formula  symmetry  method  remark  enthalpy of formation [eV per atom]
Mn$_3$BiCu$_2$O$_8$  P31c, #159  PBE+U  -  -1.58
SnMoO5  Amm2  r²SCAN  doubtful: it includes the strain energy of another functional's geometry  -1.77
Ta5AlC6  Pmmm  PBE  -  -0.50
Al4PAs3  Pmm2  AM05  -  -0.44